First-principles data

Task: estimate the rSCAN result for MnRb2F5 [P4/mmm, no. 123] (remark: not the ground state).
Answer: magnetic moment per atom 0.50 μ_B/atom

Task: estimate the GGA-PBEsol result for a neutral Ag vacancy in SrLaAg2Ge2 [P-3m1] (24-atom cell, from the pure elements).
Answer: formation energy 1.18 eV